Computed values

Within r2SCAN, Sb on N's site in beta-Si3N4 (space group P63/m) (on the N site with 3 Si neighbours at a mean 1.74 Å, net spin 0 μB at charge +2 and 1 μB at charge +1, in a metastable form at charge +2) (remark: it has rearranged away from the named sites; one charge is never the lowest (negative U); such values missed their lab check) is found to have an emission width at 0 K (electron capture at charge +2) of 0.55 eV. Within RPBE//r2SCAN+rVV10, the reaction SiHCl(g) → SiHCl* (addition to dangling bonds; the Si atom bridges the two sites) at two neighbouring rebonded atoms at a step's foot (bare Si and bare Si) on otherwise H-covered Si(001)-2×1 with rebonded SB steps (4.73 nm² cell) (remark: not checked against measurements) is found to have a reaction energy (from the separated reactants to the product) of -3.15 eV. Within r2SCAN, O vacancy near the amorphous HfO2/amorphous InGaZnO4 interface (5.7 Å into the amorphous HfO2 from interface 1, total charge +2, reaction: H in the O vacancy + H on a nearby anion → the vacancy + H2) (remark: one path at one site in one model; the reactants have a lower arrangement; the products have a lower arrangement; not checked against measurements) is found to have a reaction energy (final less initial state) of 0.10 eV. Within r2SCAN, O-site N in amorphous In-Ga mixed oxide ([In]:[Ga] = 3:1) (charge +1, as N bonded to an O, with O bonded to Ga at 2.05 Å, In at 2.17 Å, In at 2.36 Å, and N bonded to In at 2.17 Å, In at 2.31 Å, In at 2.33 Å) (remark: a learned potential made the glass) is found to have a O-N bond length of 1.591 Å, a highest harmonic wavenumber of the defect's atoms, with the host held of 666 cm-1, a Bader charge of that O of -0.96 e and a Bader charge of that N of -0.92 e. An In atom (bonded to 5 O; 3.64 Å from the defect) at an O vacancy holding one H (charge -1; as H on metal; the missing O was bonded to 2 In and 1 Zn; nearest metals In at 1.6 Å, In at 2.1 Å, In at 2.2 Å, Zn at 2.6 Å and Zn at 3.1 Å) in non-crystalline In–Ga–Zn oxide with [In]:[Ga]:[Zn] = 3:1:1 was studied in LAK on r2SCAN geometries (remark: such values missed their lab check, which had only other elements; a learned potential made the glass; it may ionize in a larger cell; metals trap two of the electrons, and in HSE06 such forms are almost never as stable as charge +1), where its quadrupole coupling C_Q of ¹¹⁵In equals 183 MHz. Within B2GP-PLYP-D3(BJ)//ωB97X-D3(BJ), the gas-phase DI process e⁻ + FeCl(CO)2 → 2e⁻ + FeCl(CO)⁺ + CO (remark: not checked against measurements; a ground state's spin is unsure; spin-contaminated) is found to have a thermochemical threshold energy at 0 K of 8.80 eV. A C atom (bonded to H, O and 2 C; one of 4 alike) of intact adsorbed Ti(OiPr)4 on clean (0001)-oriented α-Al2O3 surface (adsorption density 0.73 nm⁻²) was studied in HSE06 ΔSCF on r2SCAN+rVV10 geometries (remark: its lab check passed, but had no case like this), where its core-level C 1s binding energy (from the vacuum level of the adsorbate-free surface, calibrated to one measured line) equals 291.57 eV. Within r2SCAN+rVV10//rev-vdW-DF2, AlBr on Mo(110) (remark: the same calculation in rev-vdW-DF2 missed its lab check; some starts fell apart, so it may be short-lived) is found to have an adsorption energy (negative if bound) of -3.22 eV and a formation energy (against Al(s), HBr(g) and H2(g)) of -2.47 eV. Within transition-state theory with Eckart tunneling on PW6B95-D3(BJ)//ωB97X-D3(BJ), the gas-phase reaction CoCp(CO) + Si(CH3)(OSiH3)3 → Co(Si(OSiH3)3)(CH3)Cp(CO) (second reactant: a molecular model of a methyl; surface modeled: a low-k organosilicate) (remark: not checked against measurements; another of the model's groups binds in the highest saddle, which may lie too low; needs a change of spin, so may be far slower; a path in another spin may be far faster) is found to have a log10 of the rate constant in cm³ molecule⁻¹ s⁻¹ (100 °C, singlet path, high-pressure limit) of -26.5, a log10 of the rate constant in cm³ molecule⁻¹ s⁻¹ (200 °C, singlet path, high-pressure limit) of -24.7, a log10 of the rate constant in cm³ molecule⁻¹ s⁻¹ (300 °C, singlet path, high-pressure limit) of -23.5 and a log10 of the rate constant in cm³ molecule⁻¹ s⁻¹ (400 °C, singlet path, high-pressure limit) of -22.6. BF3 on Rh(111) was studied in rev-vdW-DF2, where its F-B bond length within the adsorbate equals 1.32 Å. Within DD-PBE0 on HSE06 geometries, a substitutional Cl atom in diamond (C) (charge -2, spin 1/2, about Cs symmetry, nucleus: C with 3 C at 1.48 to 1.49 Å and 1 Cl at 2.06 Å, with the most spin) is found to have an isotropic ¹³C hyperfine coupling a of 166 MHz, an axial ¹³C hyperfine coupling b (A∥ = a + 2b) of 59.3 MHz and a net spin on the atom (in its Voronoi cell) of 0.493 electrons. Within r2SCAN ΔSCF, a Ga atom (with a share of the trapped electrons; neighbours O at 1.86, 1.90 and 1.94 Å; nearest metal In at 2.76 Å; 3.07 Å from the defect) at interstitial H (charge -1; as a hydroxyl; nearest metals Zn at 2.7 Å, Ga at 2.7 Å, Zn at 2.7 Å, In at 2.8 Å and In at 3.0 Å) in non-crystalline In–Ga–Zn oxide with [In]:[Ga]:[Zn] = 4:2:3 (remark: not checked against measurements; a learned potential made the glass; metals trap two of the electrons, and in HSE06 such forms are almost never as stable as charge +1; includes a lasting rearrangement of the glass; without the cell's charged background, about 0.2 eV higher per unit of positive charge) is found to have a core-level Ga 2p binding-energy shift (relative to its element's mean in the defect-free film) of -0.25 eV. Si–Ge bond cleavage in Si(GeH3)(OH)2-GeH3 (a cluster model of SiGe) by aqueous F⁻ in the presence of NH4⁺ (with 3 extra water molecules treated explicitly, 1 mol L⁻¹ preassembled etchant, via an associative pathway) was studied in PBE0-D3(BJ)/SMD//B3LYP-D4 (remark: this method missed its lab check), where its Gibbs energy of the product complex relative to the separated reactants (25 °C) equals -64.7 kJ/mol. Within RPBE, a single Ru adatom on W(110) with Ge in a quarter of its top layer (remark: the same calculation in r2SCAN+rVV10 missed its lab check on metal adatoms; the added element's arrangement is assumed) is found to have an adsorption energy from the free atom (negative if bound) of -5.372 eV. Within B2GP-PLYP-D3(BJ)//ωB97X-D3(BJ), the gas-phase dissociative electron attachment e⁻ + MoCl4Br → MoCl4⁻ + Br (remark: not checked against measurements) is found to have a thermochemical threshold energy at 0 K of -1.16 eV. cyclo[C(CHCH3)CHCHCHCH]* + * → cyclo[C(CHCH2)CHCHCHCH]* + H* on CoAl(110) (Al/Co-terminated) was studied in optB88-vdW//rev-vdW-DF2 (remark: the same calculation in rev-vdW-DF2 missed its lab check), where its activation barrier from the adsorbed reactant equals 0.41 eV and its energy of the transition state relative to the gas-phase reactant equals -1.82 eV. Within B3LYP-D4/C-PCM with no outer waters, [Ga(C2H4N4)(H2O)5]³⁺ dissolved in water (octahedral, singlet, ligand bound by 1 ring N, protonated at ring N; ligand, in any protonation state: 3-amino-1,2,4-triazole) is found to have a O-H bond length of the most positive H of 0.974 Å, a zero-point energy of 543.6 kJ/mol and a coordination number of Ga of 6. The reaction Ca-O + H2O → Ca-OH + H-O of one molecule with one Ca-O bond in a-CaMgSi2O6 (single representative site, r(Ca–O) = 2.27 Å, 6 O on the attacked Ca, 1 Si + 2 Ca on the leaving O, angles to the bond 117°/135°) was studied in r2SCAN+rVV10 (remark: this method missed its lab check on reaction energies; a learned potential made the glass; other bonds change too; the search is unsure in glasses with a metal; the attacked bond doesn't fully break), where its free energy of reaction (each gas at 1 bar, 25 °C) equals 0.95 eV, its free energy of reaction (each gas at 1 bar, 400 °C) equals 1.57 eV and its free energy of reaction (each gas at 1 bar, 900 °C) equals 2.35 eV. Zr(cyclo[CCHCHCHCH])(N(CH3)2)3 adsorbed on Si-terminated ZrSi2(021) (axes c < a < b) was studied in r2SCAN+rVV10//rev-vdW-DF2 (remark: the same calculation in rev-vdW-DF2 missed its lab check; some starts fell apart, so it may be short-lived), where its formation energy (against Zr(s), CH4(g), NH3(g) and H2(g)) equals 8.27 eV. polar orthorhombic (Pca21) Hf0.5Zr0.5O2 with S on 3.12% of the anion sites (zero stress, one Hf16Zr16O62S2 special quasirandom structure (SQS)) was studied in r2SCAN, where its mean static permittivity (at fixed strain) equals 24.7, its static permittivity along the long axis a (at fixed strain) equals 22.0, its static permittivity along b (at fixed strain) equals 26.3 and its static permittivity along the polar axis c (at fixed strain) equals 25.9. The reaction Hf(NMe2)4 → Hf(NMe2)3* + NMe2* (Hf(NMe2)4 = tetrakis(dimethylamido)hafnium) at a full inhibitor layer of trimethoxy(propyl)silane (bound by Si(nPr)(OMe)3 → SiC6H15O3* + ½ H2; 1.8 per nm²) on clean Pt(111) (A = 1.67 nm², P = 10 Pa) was studied in transition-state theory on optB88-vdW//r2SCAN+rVV10 (remark: not checked against measurements; an unconfirmed saddle; with estimated vibrations), where its log10 of the rate constant of the reaction from the adsorbed state in s⁻¹ (250 °C) equals 1.1. Within HISS + transition-state theory with a kT/h prefactor, a regular O atom near the interface of amorphous HfO2 on amorphous InGa3Zn2O8 (5.8 Å into the amorphous HfO2 from interface 1, total charge +1, reaction: O-H → H on another O, sought towards the channel's middle) (remark: one path at one site in one model; an end point may not be fully relaxed; the reactants have a lower arrangement; not checked against measurements) is found to have a log10 of the zero-point-corrected forward rate per second (at 125 °C) of 10.3 and a log10 of the zero-point-corrected forward rate per second (at 400 °C) of 11.6. Within harmonic transition-state theory on RPBE//rev-vdW-DF2, the reaction HN(CH3)2* → N(CH3)2* + H* on Al/Ni-terminated NiAl(110) is found to have a log10 of the forward rate constant in s⁻¹ (200 °C) of 2.9, a log10 of the forward rate constant in s⁻¹ (300 °C) of 4.7, a log10 of the forward rate constant in s⁻¹ (400 °C) of 5.9, a log10 of the backward rate constant in s⁻¹ (300 °C, per site at unit coverages) of 9.0 and a log10 of the reaction probability per collision from the gas (300 °C) of -9.6. CH3N(CH3)CH2C(CH3)O* dissociation to CH3N(CH3)CH2C(CH2)O* + H* at the (111) surface of copper was studied in r2SCAN+rVV10//rev-vdW-DF2 (remark: not checked against measurements), where its reaction energy (each species adsorbed separately) equals -0.13 eV. Li on Zn's site next to a vacancy of In in InGaZnO4 (space group P2/m) (with its cations ordered, on the In site with 6 O neighbours at a mean 2.19 Å, net spin 1 μB at charge -1 and 2 μB at charge -2, in a metastable form at charge -1) was studied in DD-r2SCAN (remark: may be a broken-symmetry spin state; one charge is never the lowest (negative U); such values missed their lab check), where its vertical emission energy if radiative (electron capture at charge -1) equals 1.13 eV, its vertical photoionization energy (electron release from charge -2) equals 3.55 eV, its vertical emission energy if radiative (hole capture at charge -2) equals 0.53 eV and its vertical photoionization energy (hole release from charge -1) equals 2.95 eV. Within r2SCAN, an O vacancy occupied by a single H atom in amorphous In-Ga-Zn-O (In:Ga:Zn = 1:1:4) (Fermi energy set to the CBM, with respect to ½O2 and ½H2) (remark: a learned potential made the glass; not checked against measurements; some of its traps are shallow in r2SCAN, and may ionise in a larger cell) is found to have a standard deviation over sites of the formation energy (charge -1) of 0.44 eV. A top Y atom (originally bonded to 8 F) carrying 1 HCOO (the surface has 1 F fewer) on YF3(010) (1.66 nm² cell) was studied in r2SCAN+rVV10, where its Bader charge of the Y atom equals 2.42 e, its total Bader charge of the ligands equals -0.78 e, its outward displacement of the Y atom equals 0.11 Å, its length of the Y atom's shortest bond to the surface equals 2.24 Å and its number of the Y atom's remaining bonds to the surface equals 8. the reactant complex of the gas-phase abstraction Pt(acac)2 + H → Pt(CH3C(O)CHC(CH2)O)(acac) + H2 (doublet; acac: acetylacetonate) was studied in PBE0-D3(BJ)//ωB97X-D3(BJ) (remark: not checked against measurements), where its enthalpy at 298 K relative to the separated reactants equals -49.9 kJ/mol. Within transition-state theory on rev-vdW-DF2//r2SCAN+rVV10, the reaction Ru(PhEt)(Et-chd) → Ru(PhEt)* + Et-chd* (Ru(PhEt)(Et-chd) = (1-ethyl-1,4-cyclohexadiene)(ethylbenzene)ruthenium) at a full inhibitor layer of butanethiol (bound by BuSH → C4H9S* + ½ H2; 5.6 per nm²) on clean TiN(100) (A = 1.78 nm², P = 10 Pa) (remark: not checked against measurements; from a constrained structure, not a true saddle; its electronic state is in doubt; the final products' energy is unknown; the inhibitors move aside, over an unknown barrier; the reference layer relaxed to a lower form; with estimated vibrations) is found to have a log10 of the net rate per site in s⁻¹, ignoring competing reactions (150 °C) of -102.0, a log10 of the net rate per site in s⁻¹, ignoring competing reactions (250 °C) of -82.8 and a log10 of the net rate per site in s⁻¹, ignoring competing reactions (350 °C) of -69.7. A Si atom (bonded to 4 Si at 2.38 to 2.60 Å; 1.9 Å from the defect's centre; 4.1 Å into the Si from the interface) at a Si vacancy (charge 0; 5.1 Å into the Si from the interface) in a stack of Si4O5N2/Si(001) interface was studied in HSE06 ΔSCF (remark: atoms' shifts narrowly missed their lab check; one small model of the interface; the frozen core made Si's shifts 12% too large in test molecules), where its core-level Si 2p binding-energy shift (relative to the mean line inside the Si without the defect) equals 0.14 eV. Within r2SCAN-D4/SMD//B3LYP-D4, the aqueous cleavage of the Si-N bond of Si(NH2)2(OH)-NHSiH3 (a cluster model of silicon nitride) by NH2OH (by its O) (3 further explicit waters, etchant at 1 mol/L, associative path) (remark: this method missed its lab check) is found to have a Gibbs energy of the reactant complex relative to the separated reactants (25 °C) of 11.1 kJ/mol, a Gibbs energy of the first transition state relative to the separated reactants (Si-O forms, 25 °C) of 49.1 kJ/mol, a Gibbs energy of the first intermediate relative to the separated reactants (adduct, 25 °C) of 9.2 kJ/mol, a Gibbs energy of the second intermediate relative to the separated reactants (adduct, 25 °C) of -12.0 kJ/mol, a Gibbs energy of the third transition state relative to the separated reactants (2 H transfers, 25 °C) of 39.7 kJ/mol and a Gibbs energy of the third intermediate relative to the separated reactants (adduct, 25 °C) of 20.2 kJ/mol. the aqueous cleavage of the Si-O bond of Si(OH)3-OAs(OH)2 (a cluster model of arsenic-doped oxide) by acid hydrolysis with H3O⁺ (3 additional explicit water molecules, 1 M etchant, associative mechanism) was studied in B3LYP-D4/C-PCM (remark: this method missed its lab check; probably too high, as the hydronium must stay beside the bond), where its Gibbs energy rise at 25 °C (between the two points that set ωB97M-V's barrier) equals 78.0 kJ/mol.